1. triclinic Cu₂Mg(PO₄)₂ [#1]: r2SCAN+U elastic shear modulus 51 GPa, Young's modulus of elasticity 130 GPa
2. cubic Bi₄Au₃O₁₂ [#204]: DFT-r2SCAN elastic shear modulus 54 GPa, Young's modulus of elasticity 144 GPa
3. Th3PbC2 [P63/mmc]: DFT-r2SCAN elastic shear modulus 44 GPa, Young's modulus of elasticity 114 GPa
4. trigonal K₃I₂Br [#164]: DFT-r2SCAN elastic shear modulus 7 GPa, Young's modulus of elasticity 18 GPa
5. tetragonal Rb₂CdF₄ [#139]: DFT-r2SCAN elastic shear modulus 17 GPa, Young's modulus of elasticity 46 GPa
6. orthorhombic PdCr₂O₆ [#58]: r2SCAN+U elastic shear modulus 87 GPa, Young's modulus of elasticity 224 GPa
7. Cd2GeO4 [Fd-3m]: DFT-r2SCAN elastic shear modulus 53 GPa, Young's modulus of elasticity 143 GPa
8. rhombohedral Ti₃VMo [#160]: DFT-r2SCAN elastic shear modulus 45 GPa, Young's modulus of elasticity 121 GPa
9. hexagonal DyCo₃NiC [#191]: DFT-r2SCAN elastic shear modulus 76.8 GPa, Young's modulus of elasticity 202 GPa
10. monoclinic ThNi₂In₂ [#12]: DFT-r2SCAN elastic shear modulus 28 GPa, Young's modulus of elasticity 78 GPa
11. monoclinic Li₄AgF₅ [#12]: DFT-r2SCAN elastic shear modulus 27 GPa, Young's modulus of elasticity 71 GPa
12. hexagonal HfSe [#187]: r2SCAN+rVV10 elastic shear modulus 86 GPa, Young's modulus of elasticity 214 GPa
13. orthorhombic TiMoAs₂ [#26]: DFT-r2SCAN elastic shear modulus 86 GPa, Young's modulus of elasticity 215 GPa
14. orthorhombic BFO: r2SCAN+U elastic shear modulus 76 GPa, Young's modulus of elasticity 200 GPa
15. rhombohedral Zr₄MoC₅ [#166]: DFT-r2SCAN elastic shear modulus 178.9 GPa, Young's modulus of elasticity 434 GPa
16. monoclinic Cs₂TeS₄ [#12]: r2SCAN+rVV10 elastic shear modulus 11 GPa, Young's modulus of elasticity 27 GPa
17. Ca2GeO4 [P-3m1]: DFT-r2SCAN elastic shear modulus 45 GPa, Young's modulus of elasticity 116 GPa
18. monoclinic YScSi₂O₇ [#13]: DFT-r2SCAN elastic shear modulus 68 GPa, Young's modulus of elasticity 178 GPa
19. tetragonal NaPt₄Si₃ [#123]: DFT-r2SCAN elastic shear modulus 52 GPa, Young's modulus of elasticity 140 GPa
20. tetragonal Li₃Pd₂H₄ [#139]: DFT-r2SCAN elastic shear modulus 40 GPa, Young's modulus of elasticity 102 GPa
21. orthorhombic Sc₃Ni₂Zn₃ [#63]: DFT-r2SCAN elastic shear modulus 20 GPa, Young's modulus of elasticity 55 GPa
22. orthorhombic CuSbSe [#60]: DFT-r2SCAN elastic shear modulus 24 GPa, Young's modulus of elasticity 63.5 GPa
23. orthorhombic CaB₂C₆ [#38]: DFT-r2SCAN elastic shear modulus 85 GPa, Young's modulus of elasticity 212 GPa
24. NaCrSi2O6 [C2/c]: r2SCAN+U elastic shear modulus 80 GPa, Young's modulus of elasticity 200 GPa